Calculated properties

compound & space group & case & functional & remark & result \\
\hline
tetragonal HfSiO$_4$ & I4$_1$/amd, #141 & lanthanum atom occupying a hafnium lattice site paired with a boron atom occupying a silicon lattice site, charge 0, Cs symmetry, local vibrational mode: the highest of 3 & r2SCAN meta-GGA & - & share of the mode's kinetic energy (on the defect's B) 0.63; share of the mode's kinetic energy (on an O 1.38 Å from the defect's B, the higher in share of 2 such) 0.16; share of the mode's kinetic energy (on an O 1.38 Å from the defect's B, the lower in share of 2 such) 0.15; angle of the motion from the c axis (for the defect's B) 90 degrees \\
amorphous InZnO_x (In/Zn = 1/1) & - & In atom (neighbours O at 1.99, 2.03, 2.10 and 2.12 Å; nearest metal Zn at 2.88 Å; 2.44 Å from the defect) at an O vacancy (charge +2; the missing O was bonded to 2 In and 2 Zn; nearest metals In at 2.4 Å, In at 2.7 Å, Zn at 2.7 Å, Zn at 2.7 Å and Zn at 2.7 Å) & r2SCAN meta-GGA & such values missed their lab check, which had only other elements; a learned potential made the glass & quadrupole coupling C_Q of ¹¹⁵In -373 MHz; field-gradient asymmetry η 0.45 \\